Pd12AuSn3 (P4/mmm) by MACE-MPA-0 (machine-learned potential) → shear modulus (Hill average) 50.16 GPa, Young's modulus (Hill average) 134.6 GPa, elastic constant C11 188.2 GPa, elastic constant C12 118.8 GPa, elastic constant C13 120.7 GPa, elastic constant C33 183.1 GPa